| Crystal | Case | Method | Remark | Stable charge with the Fermi level at the VBM of GaAs [e] | Stable charge with the Fermi level at the CBM of GaAs [e] |
|---|---|---|---|---|---|
| O vacancy with extra H near the Ga-terminated GaAs(001)/Al<sub>2</sub>O<sub>3</sub> interface | 0.1 Å into the amorphous Al2O3 from interface 1, the upper cation-terminated (001) face of GaAs against Al2O3 | DFT-HSE06 | one site in one model; shallow levels aren't counted; includes a wider rearrangement of the stack; its depth differs with its charge | 3 | -1 |